DFT results

LDA gives hexagonal Cu7Rh (P-6m2, #187) a DOS near EF (about ±0.2 eV) of 0.406 states/eV per atom.

r²SCAN gives tetragonal AlCoCuRu (P4mm, #99) ([001], [110] shear strain component = +3%) a DOS near EF (about ±0.2 eV) of 0.729 states/eV per atom, a ⟨vF⟩ of 3.231 10⁵ m/s, a spin polarization near the Fermi level of -63.59 %, a maximum spin magnetic moment on a single atom of 1.400 Bohr magnetons, an E_strained − E_unstrained of 5.027 meV atom⁻¹ and a τ of 4.391 GPa.

LDA gives Ir5CoAl4 (P4/mmm) (+1% biaxial strain in the (001) plane) a DOS near EF (about ±0.2 eV) of 0.558 states/eV per atom, a spin polarization near the Fermi level of -58.31 %, a maximum spin magnetic moment on a single atom of 1.840 Bohr magnetons, an E_strained − E_unstrained of 2.440 meV atom⁻¹ and an average in-plane stress (tensile positive) of 3.246 GPa.

HSE predicts that cubic Re4TaTi (F-43m, #216) has a DOS near EF (about ±0.2 eV) of 0.914 states/eV per atom.